Calculated properties

When a sheet of NiFePBr is calculated with DFT-PBEsol (remark: without LO-TO splitting), the top zone-centre optical mode is 438 cm^-1. We ran PET-OMat-S (machine-learned potential) on MoSiC$_{2}$ [P6$_{3}$mc, hexagonal] and found that its formation energy from the elements is 0.3 eV atom⁻¹. We ran DFT-PBEsol on InGaS$_{3}$ [C2/m, monoclinic] (remark: doubtful: the gap is so narrow that the bands may be inverted) and found that its electron effective mass is 0.09 m_0. We ran DFT-PBEsol on NbWCo4 [F-43m] (-2.25% uniaxial strain along [110]) and found that its mass per unit volume is 12.03 g/cm3, its ⟨d$_{NN}$⟩ is 2.426 Å, its shortest center-to-vertex distance in the Co coordination polyhedron is 2.268 Å, its distance from Co to its farthest first-shell neighbor is 2.344 Å and its average lateral strain is 0.694 %. We ran HSE06+D3(BJ)-ATM on wurtzite InN [P63mc] and found that its computed energy band gap is 0.5 eV. As measured, it has a band gap of 0.7 eV (approximate). We ran DFT-HSE06 on rock-salt titanium(III) nitride [Fm$\bar{3}$m, cubic] and found that its computed energy band gap is 0.0 eV. In experiments on TiN (Fm-3m), the band gap is 0 eV (rock-salt (B1), a metal, no gap). When PtGe$_{3}$Se$_{3}$Te [P4/mmm, tetragonal] is calculated with DFT-PBEsol, the volume per atom is 21 Å^3/atom. We ran PBE+D3(BJ) on WPBr [P$\bar{6}$m2, hexagonal] and found that its mass per unit volume is 9.187 g/cm3, its ⟨d$_{NN}$⟩ is 2.546 Å, its lattice parameter a is 3.164 Å, its unit-cell edge length c is 12.29 Å and its mean Br-site bond distance (CN = 3) is 2.646 Å. When GaAl$_{2}$P$_{2}$As [P3m1, trigonal] is calculated with DFT-HSE06, the computed min. direct gap is 2.522 eV. We ran MACE-MPA-0+D3(BJ) (machine-learned potential) on AlP (aluminum monophosphide) [F$\bar{4}$3m, cubic] (on the lattice of AlAs) and found that its isotropic shear modulus μ (Hill approximation) is 44.78 GPa, its Hill-averaged Young's modulus is 108.6 GPa, its elastic stiffness constant C$_{11}$ is 106.0 GPa, its elastic stiffness constant C$_{12}$ is 41.66 GPa, its elastic stiffness constant C$_{44}$ is 55.90 GPa and its Poisson's ratio (Hill) is 0.213. When Pt$_{3}$RhAl$_{4}$ [R3, rhombohedral] is calculated with TPSS, the electronic density of states near the Fermi level (within about 0.2 eV) is 0.458 states/eV per atom. We ran DFT-r2SCAN on rock-salt magnesium monosulfide (+3.6% shear strain between [001] and [110]) and found that its ε$_{s}$ is 15. Experiment gives unstrained MgS (rock salt, Fm-3m) a static permittivity of 11. When rock-salt columbium carbide is calculated with DFT-PBEsol (remark: without LO-TO splitting), the top zone-centre optical mode is 542 cm^-1. In the lab, NbC (Fm-3m) shows a zone-centre TO phonon of 17 THz (zone-centre optical mode, TO and LO not distinguished). When Zr4GeO10 [R-3m] is calculated with rigid-ion Morse (force field) (remark: without LO-TO splitting), the top zone-centre optical mode is 778 cm^-1. When Ga$_{2}$AsCl [Pmn2$_{1}$, orthorhombic] (+2% biaxial strain in the (001) plane) is calculated with DFT-r2SCAN (remark: without LO-TO splitting), the top zone-centre optical mode is 300 cm^-1. When InGa$_{3}$O$_{6}$ [Cm, monoclinic] (at 6 GPa) is calculated with PBE+D3(BJ), the computed energy band gap is 2.0 eV. In the lab, (In0.25Ga0.75)2O3 (alloy) shows a band gap of 4.55 eV (film).